GaRh6Sc5 (space group Immm), neutral Vac(Sc) (site 2 of 3), 24 atoms per supercell, pure elements as reference by r²SCAN => defect formation energy 3.55 eV
As3B6PSb2 (space group P3m1) by r²SCAN => computed widest gap near the Fermi level 0.554 eV, computed gap between filled and empty levels 0.554 eV
BaCuFeGa5 (space group C2/m) by r²SCAN => net moment 0.23 μB/atom
CuIr2MgSc4 (space group R-3m), neutral Vac(Cu), supercell size: 32 atoms by HSE => density of states within about 0.4 eV of the Fermi level 0.548 states/eV per atom
MoGaO4 (space group I41md) by GGA-PBEsol => net moment 0.14 μB/atom
BaInGa2Ge (space group C2), (100) surface, 9.7 Å film by r²SCAN (remark: doubtful) => density of states within about 0.2 eV of the Fermi level 0.321 states/eV per atom
Co3Pd2Ni3 (space group P3m1), Ag substituting for Ni (site 3 of 3), 16.7% Ag by GGA-PBEsol => density of states within about 0.4 eV of the Fermi level 1.173 states/eV per atom, spin polarisation near the Fermi level -67.12 %, net spin moment of the cell 15.02 μB, largest spin moment on one atom 1.861 μB
(11-20) Pd3Pt surface (space group P-6m2), 6.8 Å thin film by EAM (force field) => surface energy 2.00 J/m2
(100) CuScY surface (space group P4/nmm), 11.1 Å thin film by GAM (remark: doubtful: it includes the strain energy of another functional's geometry) => surface energy 1.42 J/m2
Cu2Ge2Ni3 (space group R-3m), neutral H(i), supercell size: 28 atoms by GGA-PBEsol => density of states within about 0.4 eV of the Fermi level 0.421 states/eV per atom
NaLaTiO4 (space group P4/nmm), S substituting for O (5-fold site), 12.5% S by HSE => computed widest gap near the Fermi level 2.655 eV, computed gap between filled and empty levels 2.655 eV
(100) FeIr2W surface (space group I4/mmm), 7.7 Å thin film by r²SCAN (remark: doubtful) => work function 4.95 eV
CoGaPtTi (space group R3m), neutral Vac(Co), supercell size: 32 atoms by GGA-PBEsol (remark: doubtful: the average over energy may be far from the value at the Fermi level itself, and can even change the other way) => density of states within about 0.4 eV of the Fermi level 0.490 states/eV per atom
(100) Ir2LaZr2 surface (space group I4/mmm), 9.0 Å thin film by BEEF-vdW => work function 3.74 eV
Al5AsInSb5 (space group P3m1), Cd(Al) (site 1 of 5), 1 out of 20 by r2SCAN+rVV10 (remark: doubtful) => net spin moment of the cell 0.372 μB, largest spin moment on one atom 0.050 μB
CoSb2Y (space group P4/nmm), neutral H(i), 32 atoms per supercell, pure elements as reference by HSE (remark: doubtful: it includes the strain energy of another functional's geometry) => defect formation energy 0.38 eV